Calculated properties

amorphous-phase InGaZnO₄, O atom (bonded to 2 In, 1 Ga and 1 Zn at 1.87 to 2.38 Å), defect-free, melt-quenched sample 3; r2SCAN (remark: such values missed their lab check; a learned potential made the glass; the sign means little, as η is near 1); quadrupole coupling C_Q of ¹⁷O: -3.71 MHz; field-gradient asymmetry η: 0.92